Computed values

According to PBEsol, CsGeO6Cl in P312 (remark: doubtful: two programs disagree under PBEsol) has a formation energy from the elements of -0.63 eV atom⁻¹.
At the HSE06 level, CaCu4As2 in No. 136 (remark: doubtful: it includes the strain energy of another functional's geometry) shows a formation energy from the elements of -0.47 eV atom⁻¹.
According to PET-OMat-S (machine-learned potential), In4Al2N3As3 in P3m1 has a formation energy from the elements of -0.07 eV atom⁻¹.
According to r2SCAN, Sr8TiRuO12 in No. 148 has a formation energy from the elements of -2.91 eV atom⁻¹.